Calculated properties

alpha-VSr₂O₄, Bi atom occupying a Sr lattice site, 1/10 substitution by HSE06 → net spin moment of the cell 6 μB, largest spin moment on one atom 1.389 μB
In5Ga3P4As4 (space group Cm), Ru substituting for Ga (site 2 of 3), 1 in 6 by r2SCAN (remark: doubtful) → net spin moment of the cell 1 μB, largest spin moment on one atom 0.526 μB